Calculated properties

rigid-ion Morse (force field) run on ZnMgO2 [#129], at a pressure of 2 GPa finished: volume = 9 Å³ per atom